tetragonal V5Cr4Pd [P4/mmm] / r2SCAN / d ln M/d ln V 4.05 / bulk modulus under hydrostatic loading 137 GPa
trigonal Na2SnGeP2 [P3m1] / r2SCAN+rVV10 shifted to the HSE06 gap / calculated absorption threshold measured from the band-gap energy 0.88 eV / direct optical absorption onset E_onset at 10 μm⁻¹ 2.52 eV / coefficient of direct absorption for 589 nm light 3.8 per μm / η_max of an ideal 0.5 μm thick solar cell (direct transitions only) 12.8 %
tetragonal LiOsWO6 [P4_2nm] / r2SCAN shifted to the HSE06 gap / static refractive index n(0) 2.83 / high-frequency dielectric constant ε∞ 8.00 / n at 589 nm 4.21 / optical anisotropy Δn in the long-wavelength limit 0.038 / Δn at 589 nm 0.053 / direct optical absorption onset E_onset at 1 μm⁻¹ 2.07 eV
W2Fe21B6 [Fm-3m] / r2SCAN / saturation magnetization 1.78 T / spin polarization of the density of states at the Fermi level -2 %